Simulation summary

rock-salt KBr in Fm-3m (+3% uniaxial strain along [111]) was studied in DD-RSH-CAM, where its calculated electronic band gap equals 7.57 eV. Experiment gives unstrained KBr (Fm-3m) a band gap of 7.4 eV.
Within PBE0, spinel Mg2SiO4 is found to have a calculated electronic band gap of 7.66 eV. In experiments on Mg2SiO4 (forsterite, Pnma), the band gap is 8.7 eV (300 K, normal-incidence specular reflectance).
Within DFT (LDA), YAgS2 in R3m is found to have a V/N of 21.9 A^3/atom.
Within MS0, ZnMg2S2Se in Cmc21 (remark: doubtful: it includes the strain energy of another functional's geometry) is found to have a formation energy from the elements of -1.28 eV/atom.
SnCu4Ag in F-43m was studied in DFT-r2SCAN, where its average DOS within approximately ±0.2 eV of the Fermi level equals 0.378 states/eV per atom.
Within DFT-PBEsol, Bi2Ba3S7 in I4/mmm is found to have a V/N of 28.3 A^3/atom.
Ga2SeTe2 in Imm2 (+2.25% uniaxial strain along [100], other dimensions held) was studied in DFT-HSE06, where its effective mass of electrons equals 0.16 m_e.
Within SCAN, NiLuLiSi in F-43m (on the lattice of LiScNiSi) is found to have a maximum spin magnetic moment on a single atom of 0.000 Bohr magnetons.